First-principles data

Within HSE06, RuAsSe in P21/c is found to have a theoretical smallest direct band-gap energy E_g,dir of 1.59 eV and a theoretical energy gap including spin-orbit interaction of 1.23 eV.
Within r2SCAN, MnCr2C2 in Pnma is found to have an E_form of 0.01 eV/atom.
Within r2SCAN+rVV10, the (102) surface of YBiO4 in Pbcm (remark: the crystal distorts in a learned potential) is found to have an electron affinity (semilocal DFT) of 5.95 eV and a semi-local DFT ionization potential (IP) of 7.53 eV.
AsP3S6 in Pc was studied in HSE06+D3, where its magnetic moment equals 0.00 μ_B/atom.
MnHgTe3O12 in P2/c was studied in r2SCAN+U, where its volume per atom equals 13.9 Å3/atom.
The (01-15) surface of La4RuGaTe2 in R-3m was studied in r2SCAN, where its vacuum work function equals 2.76 eV.
Within derived from HSE06, and from the study of a defect (r2SCAN+rVV10, against HSE06's band edges), a gallium atom occupying a germanium lattice site (GaGe) in Zn2Cu2Ge3I12 in P-1 is found to have an energy separation between the dopant's acceptor level and the closer band edge of 1.03 eV.
antiperovskite SnY3C was studied in r2SCAN+rVV10, where its magnetic moment equals 0.00 μ_B/atom.
Within r2SCAN+rVV10, a (101)-oriented BiSn2Sr surface in P4/mmm is found to have a vacuum work function of 3.75 eV.
Ti8ScNi4Mg3O24 in R3 was studied in r2SCAN, where its B_0 equals 191 GPa.
The (110) surface of PtGe3O8 in P-421m was studied in PBEsol, where its E_surf equals 1.16 J m⁻².
Within r2SCAN, the (41-50) surface of Zr3Ir4 in R-3 is found to have an E_surf of 2.01 J m⁻².
Ta7RhGd8O32 in C2 was studied in r2SCANh, where its energy gap at the r²SCANh level equals 1.58 eV.
Within r2SCAN, Al6ZnSiP8 in P3m1 is found to have a volume per atom of 20.2 Å3/atom.
TiCoGa5 in P4/mmm was studied in r2SCAN, where its average formation energy E_f for a vacancy set equals 0.06 eV.
Within r2SCAN, TiZn4Mg11S16 in P1 is found to have a modulus of rigidity of 22 GPa and a tensile modulus of 60 GPa.